Computed values

Crystal & Symmetry & Case & Theory & E_vac − EF [eV] \\
\hline
O2SrZr(11-20) surface & No. 160 & t_film = 3.6 Å & DFT (PBEsol) & 2.43 \\